Calculations on HgZnSeSO8 in Pm with PW91 yield an effective mass of electrons of 0.38 m₀.
With PBE, we obtain for magnesium cadmium zinc telluride (MgCdZnTe₃) in Imm2 an effective mass of electrons of 0.11 m₀.
Calculations on GeSb₂Se₂Te₂ in R3m with LDA (remark: doubtful: the gap is so narrow that the bands may be inverted) yield an effective mass of electrons of 0.12 m₀.
Calculations on sodium yttrium sulfide (NaYS₂) in R3̄m with r²SCAN (remark: doubtful) yield an effective mass of electrons of 0.55 m₀.
Calculations on cesium strontium iodide (CsSrI₃) in P1 with PBEsol yield an effective mass of electrons of 0.33 m₀.
Calculations on Mg7ZnS6SeTe in Cm with PBEsol yield an effective mass of electrons of 0.23 m₀.
With PBE, we obtain for ordered Na₀.₅Li₀.₅Ta₀.₅Nb₀.₅O₃ in R3 (remark: doubtful) an effective mass of electrons of 3.04 m₀.
With rev-vdW-DF2, we obtain for a 2D sheet of BN in P6̄m2 (1 layer) an effective mass of electrons of 0.96 m₀.
Calculations on ordered K₀.₂₅Rb₀.₇₅TaO₃ in Cm with PBEsol (remark: doubtful) yield an effective mass of electrons of 2.75 m₀.
With AM05, we obtain for potassium lanthanum titanium oxide (KLaTi₂O₆) in I4̄2m an effective mass of electrons of 0.98 m₀.
Calculations on ordered Ga₀.₈Al₀.₂P in I4̄m2 with LDA (remark: doubtful) yield an effective mass of electrons of 0.37 m₀.
Calculations on cubic Br₃CsPb in Pm3̄m with r²SCAN yield an effective mass of electrons of 0.23 m₀.
Calculations on potassium copper niobium oxide (KCuNb₂O₆) in R32 with r²SCAN yield an effective mass of electrons of 0.50 m₀.
Calculations on a 2D sheet of Bi₂InS₂SbTe₄ in Pm (1 layer) with PBE+D3(BJ) (remark: doubtful) yield an effective mass of electrons of 0.13 m₀.
Calculations on ordered InTe₀.₅Se₀.₂₅S₀.₂₅ in Pm with r2SCAN+SOC yield an effective mass of electrons of 0.13 m₀.
Calculations on InAl2P2As in Imm2 with PBE yield an effective mass of electrons of 0.34 m₀.
With mBJ, we obtain for ordered Sn₀.₇₅Si₀.₂₅O₂ in Immm an effective mass of electrons of 0.31 m₀.
Calculations on NaLiSe in F-43m with SCAN yield an effective mass of electrons of 0.28 m₀.
With r2SCAN+rVV10, we obtain for CoNiTi2O6 in R3 (remark: not the ground state) an effective mass of electrons of 2.70 m₀.
Calculations on a 2D sheet of ordered Hf₀.₂₅Zr₀.₇₅Se₂ in P3̄m1 (2 layers) with PBE+D3(BJ) yield an effective mass of electrons of 0.33 m₀.
Calculations on Al₂B₃InN₆ in P31m with LDA yield an effective mass of electrons of 0.61 m₀.
With PBE, we obtain for ordered Ga₀.₆Al₀.₄As₀.₆P₀.₄ in Cm an effective mass of electrons of 0.08 m₀.
With AM05, we obtain for indium tantalum vanadium oxide (In₂TaVO₈) in Amm2 an effective mass of electrons of 2.47 m₀.
Calculations on SnGeSi2O8 in P1 with PBEsol yield an effective mass of electrons of 0.71 m₀.
With PBE+D3(BJ), we obtain for a 2D sheet of CrGeTe₃ in R3̄ (2 layers) (remark: doubtful: the gap is so narrow that the bands may be inverted) an effective mass of electrons of 0.67 m₀.
With PBEsol, we obtain for a 2D sheet of Bi₄S₉Sb₂ an effective mass of electrons of 0.15 m₀.
Calculations on a 2D sheet of BiS₃Sb in P2₁/m (1 layer) with r²SCAN yield an effective mass of electrons of 0.18 m₀.
With r²SCAN, we obtain for Zn10S6Te3Se in P1 an effective mass of electrons of 0.16 m₀.
With PW91, we obtain for ordered YAl₁.₅In₁.₅N₄ in R3̄m an effective mass of electrons of 0.38 m₀.
Calculations on lanthanum bismuth aluminum oxide (LaBiAl₂O₆) in I4̄2m with PBE yield an effective mass of electrons of 0.31 m₀.
With WC, we obtain for SnGeSi4 in Cm (remark: doubtful: the gap is so narrow that the bands may be inverted) an effective mass of electrons of 0.26 m₀.
With PBE+D3(BJ), we obtain for ClCsI₂Pb in P4/mmm an effective mass of electrons of 0.17 m₀.